First-principles data

Ti3Zn2N in P4132, No. 213 | PBEsol | formation energy -0.83 eV per atom
CaSi6N8 in Imm2 | r2SCAN | formation energy -1.26 eV per atom
CaNi4B in P6/mmm, No. 191 | r2SCAN | formation energy -0.28 eV per atom
MgMnF6 in R-3, No. 148 | r2SCAN+U | formation energy -3.05 eV per atom